| crystal | case | functional | remark | result |
|---|---|---|---|---|
| the reaction H2O* + O* → 2 OH* on Ir(111) precovered with 9.7 O per nm² | 1.03 nm² cell | rev-vdW-DF2 | this method missed its lab check on clean surfaces' barriers; the layer rearranges into a higher form than its reference, and a lower one may exist; the search may have missed a lower arrangement of the layer | activation barrier from reactants adsorbed at infinite separation 0.16 eV; reverse E_a relative to isolated adsorbed products 0.04 eV; transition-state destabilization relative to the clean surface, both energies referenced to the gas (positive = less stable) 1.26 eV |
| diffusion of the interstitial H along the coincidence interface of Si-terminated CoSi2(111) with Ti(0001) | 7:12 interface supercell, azimuthal rotation 10.9°, misfit strain of -2.2% and -2.2% taken up by Ti | RPBE | the same calculation in r2SCAN missed its lab check; an idealized interface; the defect probably lies lower away from the interface; not relaxed in its magnetic state; the interface was relaxed in a higher electronic state | migration energy along [-101] 0.86 eV; migration energy along [1-21] 0.86 eV; migration barrier along the easiest direction, referenced to bulk 0.65 eV; migration barrier in the easiest direction minus the bulk's, plus the segregation energy -0.72 eV |
| O replacing N at the (10-11) twin boundary in TaN with the WC structure | replacing the least crowded nitrogen atom, one solute atom for every 0.90 nm² | DFT (r2SCAN) | not checked against measurements | segregation energy relative to a substitutional site in bulk TaN (negative = favorable segregation) -0.43 eV |
| clean Re(0001) | ordered monolayer of the phosphonic acid C6H7O3P (R-PO(OH)2 → RPO3H* + ½ H2, R = phenyl) | optB88-vdW on rev-vdW-DF2 geometries | not checked against measurements; a small difference, which magnifies errors | differential reaction energy per molecule from 3.81 to 4.36 molecules/nm² (negative = favorable) -3.4 eV; differential reaction energy per molecule from 4.36 to 5.08 molecules/nm² (negative = favorable) -3.5 eV |
| a bilayer of GaSe-type GaInS2 (S-Ga-In-S from the bottom) on GaSe in AbbA CaaC stacking | sites lettered from the bottom, anions in capitals, strained to a common lattice | rev-vdW-DF2 | not checked against measurements | E_VBM − E_vac (top side) -6.179 eV; E_CBM w.r.t. the vacuum above the top surface -4.945 eV |
| adsorbate-free β-Ga₂O₃(010) | etch step *Ga + *OH + HBr(g) → *Ga-Br + H2O(g) (HBr turning OH into H2O; once the site has reacted with 1 HBr), simulation box with 1.37 nm² in-plane area | RPBE//r2SCAN+rVV10 | not checked against measurements; includes a rearrangement after desorption; the surface is metastable, as it has a lower form | desorption energy E_des of the volatile product 0.64 eV |
| sapphire (Al₂O₃) | C_Al–Mg_Al center, charge +2, spin 1, about C1 symmetry, nucleus: O with 3 Al at 1.79 to 1.87 Å, 2.55 Å from the atom with the most spin | r2SCAN on HSE06 geometries | in a test radical the isotropic part was over 25% off the all-electron value | isotropic ¹⁷O hyperfine constant A_iso -10.1 MHz; anisotropic part b of the ¹⁷O hyperfine interaction (A∥ = a_iso + 2b) -6.06 MHz |
| bixbyite In₂O₃ | Ga_In–Mg_In center, charge 0, spin 1/2, on the In site with 6 O at a mean 2.18 Å and the In site with 6 O at a mean 2.19 Å, about C1 symmetry, nucleus: In with 6 O at 2.18 to 2.20 Å, 3.78 Å from the atom with the most spin | DD-PBE0 on HSE06 geometries | a lower, rearranged state exists | ¹¹⁵In nuclear quadrupole coupling constant 151 MHz; site spin magnetisation (Voronoi-cell integration) -0.002 electrons |